Computed values

At the GGA-PBEsol level, the (100) O4 Ti1 V1 surface (Pmma, No. 51) (7.6 Å thick layer) shows an E_surf of 0.57 J m⁻².
At the r2SCAN+SOC level, the (001) Ge3 Sc1 surface (Cmcm, No. 63) (9.5 Å thick layer) (remark: doubtful: it includes the strain energy of another functional's geometry) shows an E_surf of 1.09 J m⁻².
At the MACE-MPA-0 (machine-learned potential) level, the (11-20) surface of MgLaPt2Al2 (P-3m1) (8.8 Å film) shows an E_surf of 1.11 J m⁻².
According to BEEF-vdW, the (010) surface of Ni3Cu2Ga (Cmmm) (10.9 Å film) (remark: doubtful: it includes the strain energy of another functional's geometry) has an E_surf of 1.87 J m⁻².
At the r²SCAN level, the (010) Cu1 Ga3 In1 surface (P2₁/m, No. 11) (7.8 Å thick layer) shows an E_surf of 0.69 J m⁻².
According to r²SCAN, the (100) surface of V4NiGa (Cmmm) (9.8 Å film) has an E_surf of 2.50 J m⁻².
At the PET-OMat-S+D3(BJ) (machine-learned potential) level, the (101̄0) Ba2 O6 Pr1 Sb1 surface (R3̄, No. 148) (3.5 Å thick layer) shows an E_surf of 1.11 J m⁻².
At the BLYP level, the (001) B20 NiSi surface (P2₁3, No. 198) (8.9 Å thick layer) (remark: doubtful: it includes the strain energy of another functional's geometry) shows an E_surf of 0.05 J m⁻².
According to HISS, the (110) Mn2 Si1 W1 surface (Fm3̄m, No. 225) (8.1 Å thick layer) (remark: doubtful: it includes the strain energy of another functional's geometry) has an E_surf of 2.03 J m⁻².
According to r2SCAN+rVV10, the (112̄0) Ag2 Bi1 In5 Ni2 surface (P3m1, No. 156) (6.8 Å thick layer) (remark: doubtful: it includes the strain energy of another functional's geometry) has an E_surf of 0.76 J m⁻².
According to BEEF-vdW, the (110) N2 V1 Zr2 surface (C2/m, No. 12) (16.4 Å thick layer) (remark: doubtful: it includes the strain energy of another functional's geometry) has an E_surf of 2.60 J m⁻².
At the r²SCAN level, the (112̄0) Cd2 Dy1 surface (P6/mmm, No. 191) (4.9 Å thick layer) shows an E_surf of 0.91 J m⁻².